Simulation summary

When the band of the N-C stretch of CH3 bonded to N (mixed with the N-C stretch of CH2 bonded to C and N; one mode per cell) at the reacting site before the step O-H* + (O)2Hf(NEtMe)2* → (O)3Hf(NEtMe)* + HNEtMe (earlier: Hf(NEtMe)4 binds at O-H and loses NEtMe as HNEtMe, then the grafted group loses NEtMe as HNEtMe to another O-H) on amorphous SiO$_2$ with 4.1 OH/nm² (1.5 nm² cell) is calculated with DFT (PBEsol) (remark: not checked against measurements; one small patch, and a learned potential made the glass; rough, from few k-points), the infrared intensity (per cell, summed over both in-plane directions) is 31 km/mol.